Computed values

We ran PBEsol+D3(BJ) on orthorhombic Mg2Zn2SiGeO8 (Imm2) (remark: doubtful: it includes the strain energy of another functional's geometry) and found that its E_mix (ref. MgZnSiO4 and MgZnGeO4, both Imma) is 4.299 meV/atom.